Simulation summary

Crystal, Symmetry, Functional, Bulk modulus [GPa]
tetragonal La2Ir4SbAs3, "P-4m2, No. 115", DFT-r2SCAN, 156